Calculated properties

Compound, Case, Method, ω_harm [cm^-1], "ω_harm (64-site cell, 1 k-point) [cm^-1]", Harmonic frequency ω with nitrogen-15 substituted for the defect's nitrogen-14 atom [cm^-1]
diamond cubic elemental silicon, "hydrogen at an interstitial site adjacent to nitrogen at a substitutional site, charge 0, C3v symmetry, local vibrational mode: the 2nd highest of 3, 2-fold degenerate", r2SCAN meta-GGA, 672, 677, 654